According to r2SCAN+U+rVV10, GaCrF3 [P-1] has a mean atoms-in-molecules (AIM) basin volume for Ga of 22.5 Å^3, a mean atoms-in-molecules (AIM) basin volume for Cr of 10.9 Å^3 and a mean atoms-in-molecules (AIM) basin volume for F of 13.6 Å^3. At the r2SCAN meta-GGA level, CoFeS4 [P2/m] shows an imaginary dielectric function ε_2 (interband only) at 0.5 eV of 13, an imaginary dielectric function ε_2 (interband only) at 0.75 eV of 11, an imaginary dielectric function ε_2 (interband only) at 1 eV of 6.4, an imaginary dielectric function ε_2 (interband only) at 1.25 eV of 5.0, an imaginary dielectric function ε_2 (interband only) at 1.5 eV of 6.9 and an imaginary dielectric function ε_2 (interband only) at 2 eV of 9.5. According to r2SCAN meta-GGA, Fr2YAgCl6 [Fm-3m] has a r2SCAN band gap without spin-orbit coupling of 4.41 eV. According to r2SCAN+rVV10, Na3Ce2AcTe6 [C2/m] has an EFG tensor eigenvalue V_zz for Ac of 5.38 ×10²¹ V/m² and an actinium electric field gradient (EFG) asymmetry parameter of 0.15.